NaSrRu3As3 (P4/nmm) by r2SCAN+rVV10 → net spin moment 0.00 μB/atom
R-niobium(V) oxide by r2SCAN → mass density 4.50 g/cm3, E_compound − E_competing phases 8 meV/atom, cohesive energy (E_coh) 6.75 eV atom⁻¹; vs experiment: Nb2O5 (phase not stated): density 4.47 g/cm³ (theoretical (fully dense)), cohesive energy 6.85 eV per atom (atomization enthalpy at 298 K, from measured heats, thermochemical cycle)